DFT results

PBEsol (partly with r2SCAN force constants) + T-matrix and Boltzmann transport gives a sulfur-on-arsenic substitution in GaAs (gallium arsenide) (defect charge +1, conc. 1E20 cm-3, temp. 300 K, relaxation-time approx., w/o free-carrier scattering) (remark: the same calculation in r2SCAN missed its lab check on dopants that give free carriers; the defect's scattering is probably a little low) a frequency below which phonons contribute 50% of κL of 1.5 THz and a phonon mean free path at 50% cumulative thermal conductivity of 230 nm. r2SCAN gives fluorine substituting for oxygen in amorphous Ga2O3 (O site, d(Ga–O) = 1.82, 1.84, 1.89 Å in the defect-free cell) (remark: a learned potential made the glass; not checked against measurements; one site in one model; the ion has left its site, so it's more like an interstitial near a neutral vacancy) a (+/−) level's depth below the conduction band minimum of -0.20 eV. HSE06 on r2SCAN+rVV10 geometries gives HfO2 with tungsten on 6.25% of its cation sites and charge-compensating vacancies on 3.12% of its cation sites, in the polar orthorhombic Pca2_1 phase (cell relaxed to zero stress, single Hf29W2O64 SQS, all units switched together via the tetragonal structure) (remark: the tetragonal structure is distorted) a calculated band gap (at the transition state) of 4.1 eV. LAK on r2SCAN geometries predicts that an O atom (bonded to 1 Ga and 3 Zn; 3.32 Å from the defect) at an O vacancy (charge +2; the missing O was bonded to 1 In, 2 Ga and 1 Zn; nearest metals In at 2.3 Å, Zn at 2.3 Å, Ga at 2.4 Å, Ga at 2.7 Å and Ga at 2.9 Å) in amorphous InGaZnO4 (remark: such values missed their lab check; a learned potential made the glass; includes a lasting rearrangement of the glass) has a ¹⁷O QCC (C_Q) of -3.66 MHz. CCSD(T)//ωB97X-D3(BJ) gives electron-impact cracking of AlBrI gas to AlBr⁺ + I + 2e⁻ (remark: not checked against measurements) a 0 K thermochemical limit for the reaction of 10.58 eV. r2SCAN+rVV10 predicts that rutile TiO2 with 2 B for Ti and 1 O vacancy in 12 formula units (lowest arrangement found, stress-free, space group P1, the ideal rutile cell's axes a ≤ b) (remark: not checked against measurements; the rutile cell is partly reconstructed; the rutile cell can't hold a distortion that may lower it) has a unit cell parameter a of 4.521 Å, a b-axis length of 4.669 Å, a unit cell parameter c of 2.905 Å, a volume per formula unit of 30.65 Å3 and a max. cell-angle deviation from 90° of 0.5 °. scalar-relativistic LDA gives a free pair of neutral selenium and ruthenium atoms (head-on approach along the lowest potential curve found, at the stated c.m. energy) (remark: not checked against measurements) a distance of closest approach r0 at E = 1 eV of 1.670 Å, a distance of closest approach r0 at E = 3 eV of 1.619 Å, a distance of closest approach r0 at E = 10 eV of 1.503 Å, a distance of closest approach r0 at E = 30 eV of 1.335 Å, a distance of closest approach r0 at E = 100 eV of 1.105 Å and a distance of closest approach r0 at E = 300 eV of 0.875 Å. r2SCAN with HSE06 band edges predicts that a germanium-on-strontium substitution in tausonite (SrTiO3) (under the most favourable growth conditions for the dopant, Δμ_Ge = 0 eV and Δμ_Sr = -4.45 eV relative to the elemental phases) (remark: not checked against measurements) has a defect formation energy at the valence band maximum (q = +2) of -3.11 eV, a defect formation energy at the valence band maximum (q = +1) of -0.60 eV, a defect formation energy at the valence band maximum (q = 0) of 0.98 eV and a formation energy for EF in the middle of the band gap of 0.22 eV. r2SCAN ΔSCF on r2SCAN+rVV10 geometries gives a surface Ru atom (bonded to 6 Al and 4 Ru, and to Cl and W of the adsorbate; 0.2 Å above the adsorbate-free surface's top heavy atom; one of 2 alike) beside reacted WOCl4 (split into Cl3OW (on Al and Ru) and Cl (on Al and Ru)) on bare, unpassivated (110) RuAl (adsorbed at an areal density of 1.00/nm²) (remark: its lab check passed, but had no case like this; other products may be lower) a Ru 3d5/2 BE shift from the substrate signal of 0.51 eV, a Ru 3d5/2 CLS in the initial-state approximation, relative to the substrate peak of 0.53 eV and a screening component of the substrate-referenced ruthenium 3d5/2 binding-energy shift of -0.02 eV. r2SCAN-D4//PBE0-D3(BJ) gives the gas-phase reaction Si(NCO)4 + HF → SiF(NCO)3 + HNCO (remark: not checked against measurements; the barrier from the reactants' complex may be much higher) a single-step enthalpy barrier at 298 K from separated reactants of 80.9 kJ mol⁻¹. r2SCAN+rVV10 gives aniline adsorbed on α-cristobalite SiO2(101) with 4.9 F per nm² (not dissociated, surface concentration 0.61E14 cm-2) a closest nonbonded contact between adsorbate H and surface F of 2.35 Å. ωB97M-V//ωB97X-D3(BJ) predicts that the gas-phase dissociation TaCl2(OH) → TaCl(OH) + Cl (remark: not checked against measurements; a ground state's spin is unsure; spin-contaminated) has a dissociation energy at 0 K of 5.06 eV. binary-encounter-Bethe (BEB) theory on Hartree-Fock orbitals with an ωB97M-V threshold gives gaseous RuH(PF3)4 (name: hydridotetrakis(trifluorophosphine)ruthenium) (remark: not checked against measurements; Hartree-Fock's electronic state may differ from DFT's) a total electron ionization (EI) cross-section maximum of 23.6 Å² and an energy of the electron-impact ionisation cross-section maximum of 112 eV. transition-state theory on optB88-vdW//r2SCAN+rVV10 predicts that (dimethylamino)dimethyl(octyl)silane adsorbed on clean Mo(110) surface (1.54 nm² supercell) (remark: not checked against measurements; crowded by its periodic images) has an Arrhenius activation energy for molecular desorption (250 °C) of 2.03 eV, a log10 k_des (k_des in s⁻¹) for desorption of the intact molecule at 150 °C of -3.3, a log10 k_des (k_des in s⁻¹) for desorption of the intact molecule at 250 °C of 1.4, a log10 k_des (k_des in s⁻¹) for desorption of the intact molecule at 350 °C of 4.5 and a log10 k_des (k_des in s⁻¹) for desorption of the intact molecule at 450 °C of 6.7. r2SCAN gives a free-standing [110] nanowire (d = 1.01 nm) of CoSi2 (cobalt silicide) (space group Fm-3m) (wire stoichiometry Co8Si16, 24 atoms in the 1D unit cell) (remark: magnetic here, unlike the bulk, perhaps spuriously; another spin state competes) a DOS at EF of 0.343 states/(eV atom). r2SCAN predicts that an In atom (neighbours O at 2.11, 2.15, 2.25 and 2.31 Å; H at 1.80 Å; nearest metal Zn at 3.06 Å; 1.8 Å from the defect) at an O vacancy holding one H (charge -1; as H on metal; the missing O was bonded to 2 In and 1 Zn; nearest metals In at 1.9 Å, Zn at 2.1 Å, In at 2.2 Å, In at 3.2 Å and Zn at 3.6 Å) in amorphous In-Zn oxide (In:Zn = 1:1) (remark: not checked against measurements; a learned potential made the glass; the structure isn't a minimum in HSE06; it may ionize in a larger cell; metals trap two of the electrons, and in HSE06 such forms are almost never as stable as charge +1; without the cell's charged background, about 0.2 eV higher per unit of positive charge; with the core hole its sign may differ) has an In 1s BE shift (initial state only) vs. mean In BE of the defect-free film of 0.70 eV and an initial-state In 1s core-level binding energy shift relative to the same atom in the defect-free structure of 0.38 eV.